DFT results

Cd4SSeTe2 [P-42m, #111]
functional: PBEsol+D3(BJ)
remark: doubtful: it includes the strain energy of another functional's geometry
enthalpy of formation: -0.38 eV per atom